With PET-OMat-S (machine-learned potential), we obtain for Nb3VN4 (space group P-6m2) a mean atomic volume of 10.4 Å^3/atom. With B3LYP, we obtain for WMoCa2O8 (space group I-4, no. 82) a calculated VBM–CBM gap of 5.33 eV.